We ran r2SCAN+rVV10 on amorphous Si24.6Al10.5O64.9 (remark: a learned potential made the glass) and found that its harmonic vibrational heat capacity per unit mass at 100 K is 0.263 kJ/(kg K), its harmonic vibrational heat capacity per unit mass at 150 K is 0.419 kJ/(kg K), its harmonic vibrational heat capacity per unit mass at 200 K is 0.550 kJ/(kg K), its harmonic vibrational heat capacity per unit mass at 250 K is 0.659 kJ/(kg K), its harmonic vibrational heat capacity per unit mass at 300 K is 0.751 kJ/(kg K) and its harmonic vibrational heat capacity per unit mass at 400 K is 0.889 kJ/(kg K).